Q: What does DFT (PBEsol) give for tetragonal ZrNbO$_4$ [P$\bar{4}$m2]?
A: The density of states within about 0.2 eV of the Fermi level is 0.633 states/eV per atom.

Q: What does r2SCAN+rVV10 give for trigonal AlBNAs [P3m1]?
A: The density of states within about 0.2 eV of the Fermi level is 0.108 states/eV per atom.

Q: What does rSCAN give for B2 NiTi [Pm$\bar{3}$m]?
A: The density of states within about 0.2 eV of the Fermi level is 1.246 states/eV per atom and the mean Fermi velocity is 3.648 10⁵ m/s.

Q: What does DFT (PBE) give for monoclinic CoNi$_3$GeSi$_3$ [Pm] (at the lattice parameters of PdNi$_3$GeSi$_3$)?
A: The density of states within about 0.2 eV of the Fermi level is 0.319 states/eV per atom.

Q: What does DFT (PBEsol) give for hexagonal Pd$_2$CuAl [P$\bar{6}$m2] (under an applied pressure of 4 GPa)?
A: The density of states within about 0.2 eV of the Fermi level is 0.494 states/eV per atom.

Q: What does DFT (PBE) give for cubic PtNiSi [F$\bar{4}$3m] ((110) plane strained biaxially by +1.5%)?
A: The density of states within about 0.2 eV of the Fermi level is 0.497 states/eV per atom and the mean Fermi velocity is 5.735 10⁵ m/s.

Q: What does rSCAN give for PtNi3Ti2Si2 [Pm] (+2.4% uniaxial strain along [001])?
A: The density of states within about 0.2 eV of the Fermi level is 0.433 states/eV per atom.

Q: What does DFT (PBE) give for Co2NiSi6 [I4/mmm]?
A: The density of states within about 0.2 eV of the Fermi level is 0.258 states/eV per atom.

Q: What does RPBE give for Pd (palladium) (-0.5% axial strain in the [111] direction)?
A: The density of states within about 0.2 eV of the Fermi level is 2.299 states/eV per atom, the mean Fermi velocity is 2.599 10⁵ m/s, the energy relative to the unstrained cell is 0.213 meV/atom and the uniaxial stress, positive in tension is -0.917 GPa.

Task: estimate the DFT (PBEsol) result for tetragonal HfNbC$_2$ [P4/mmm] ((001) plane strained biaxially by +4.5%).
Answer: density of states within about 0.2 eV of the Fermi level 0.305 states/eV per atom, mean Fermi velocity 6.995 10⁵ m/s, energy relative to the unstrained cell 86.37 meV/atom and mean in-plane stress, positive in tension 23.44 GPa

Q: What does DFT (r2SCAN) give for FeCo2Si [Fm-3m] (remark: doubtful)?
A: The density of states within about 0.2 eV of the Fermi level is 0.203 states/eV per atom and the spin polarisation near the Fermi level is 38.06 %.

Task: estimate the DFT (PBEsol) result for tetragonal BaSrNb$_2$O$_6$ [P4/mmm] (strained +2.25% in shear between [110] and [001]).
Answer: density of states within about 0.2 eV of the Fermi level 0.248 states/eV per atom, energy relative to the unstrained cell 1.505 meV/atom and shear stress 1.610 GPa

Q: What does DFT (PBE) give for orthorhombic GaAlB$_2$As$_4$ [Pmm2]?
A: The density of states within about 0.2 eV of the Fermi level is 0.304 states/eV per atom.

Q: What does DFT (PBEsol) give for B2 TiRu (under an applied pressure of 4 GPa)?
A: The density of states within about 0.2 eV of the Fermi level is 0.262 states/eV per atom, the mean Fermi velocity is 7.043 10⁵ m/s and the melting point is 2645 K.
Experimentally, TiRu (CsCl type, Pm-3m) at ambient pressure has a melting point of 2120 °C.

Q: What does DFT (PBEsol) give for Ge3Sn [C2/m] (+4.5% shear strain between [001] and [010])?
A: The density of states within about 0.2 eV of the Fermi level is 0.111 states/eV per atom, the energy relative to the unstrained cell is 5.455 meV/atom and the shear stress is 1.482 GPa.

Q: What does DFT (r2SCAN) give for orthorhombic MoAg [Cmmm] ((001) plane strained biaxially by +1.6%)?
A: The density of states within about 0.2 eV of the Fermi level is 0.674 states/eV per atom and the mean Fermi velocity is 5.922 10⁵ m/s.